{"compound": "Al3 Ni1 Ru2", "space_group": "Cmmm", "method": "DFT (PBEsol)", "density of states within about 0.2 eV of the Fermi level [states/eV per atom]": 0.273}
{"compound": "Ta2 W1", "space_group": "I4/mmm", "method": "HSE06 hybrid DFT", "density of states within about 0.2 eV of the Fermi level [states/eV per atom]": 0.715, "mean Fermi velocity [10⁵ m/s]": 6.658}
{"compound": "In1 O4 Rb2 Tl1", "space_group": "P2/m", "system": "biaxially strained by -2% in the (010) plane", "method": "r2SCAN meta-GGA", "calculated band gap [eV]": 1.7}
{"compound": "ordered In0.5Al1.5NAs", "space_group": "P3m1", "method": "DFT (PBEsol)", "remark": "without LO-TO splitting", "highest zone-center phonon [cm-1]": 670}
{"compound": "C1 N1 Nb2 Ta2", "space_group": "Imm2", "method": "DFT (PBEsol)", "remark": "without LO-TO splitting", "highest zone-center phonon [cm-1]": 681}
{"compound": "Mg3RhGa2", "space_group": "Immm", "system": "-2% uniaxial strain along [100]", "method": "MACE-MPA-0 (machine-learned potential)", "remark": "doubtful: it relaxed to a cell whose proportions differ from the given one's by over 8%", "lowest optical phonon at the zone centre (negative if imaginary) [cm⁻¹]": 68.03}
{"compound": "Hf1 Mo1 Nb4", "space_group": "Amm2", "method": "DFT-LDA", "remark": "doubtful: it includes the strain energy of another functional's geometry", "energy of mixing from Hf5Mo and Nb5Mo in the Cmmm structure [meV/atom]": 34.35}
{"compound": "In1 Pd3", "space_group": "Pm-3m", "system": "uniaxial [110] strain of +1.6%", "method": "r2SCAN meta-GGA", "remark": "without LO-TO splitting", "highest zone-center phonon [cm-1]": 197}
{"compound": "Al2 In1 P2 Sb1", "space_group": "Cm", "method": "r2SCAN meta-GGA", "bulk modulus [GPa]": 70}
{"compound": "H1 Na1 Se1 Zn1", "space_group": "R-3m", "method": "PBEsol+D3(BJ)", "remark": "doubtful: it includes the strain energy of another functional's geometry", "formation energy [eV/atom]": -0.6}
{"compound": "CaBe2PAs", "space_group": "I4mm", "method": "LDA (VWN)", "calculated band gap [eV]": 0.5}
{"compound": "La1 P1 Pt1", "space_group": "P-6m2", "method": "TPSS", "density of states within about 0.2 eV of the Fermi level [states/eV per atom]": 0.404, "mean Fermi velocity [10⁵ m/s]": 3.412}